First-principles data

When orthorhombic Al3AuHfNiPtZr2 [Imm2] is calculated with LDA (remark: doubtful: it includes the strain energy of another functional's geometry), the mixing energy relative to HfZr2Pt2NiAl3 and HfZr2Au2NiAl3 in the Amm2 structure is 6.610 meV atom⁻¹.